r2SCAN meta-GGA run on monoclinic hafnium dioxide, Mg–N defect pair (Mg_{Hf}–N_{O}), charge 0, at a 3-fold site of O, C1 symmetry, local vibrational mode: the only one, mainly a stretch of O-N (remark: its lab check passed, but had no case like this) finished: change in harmonic vibrational frequency on ¹⁵N labelling of the ¹⁴N atom of the defect = -19.1 1/cm, harmonic wavenumber shift Δν for ¹⁸O-for-¹⁶O substitution at one oxygen atom 1.39 Å from the defect's nitrogen = -25.4 1/cm
r2SCAN meta-GGA run on wurtzite gallium(III) nitride, Si–H defect pair (Si_{Ga}–H_{i}), charge 0, Cs symmetry, local vibrational mode: the 7th highest of 11, in a phonon gap (remark: its lab check passed, but had no case like this) finished: harmonic vibrational frequency shift on substituting ³⁰Si for the defect's ²⁸Si = -1.3 1/cm